With r2SCAN, we obtain for Ir2YGe4 (Pnma) a field gradient Vzz (Y) of 4.27 ×10²¹ V/m² and a field gradient's asymmetry (Y) of 0.36. With r2SCAN, we obtain for Al6Ga12Rh (P-1) a field gradient Vzz (Rh) of 2.32 ×10²¹ V/m² and a field gradient's asymmetry (Rh) of 0.91.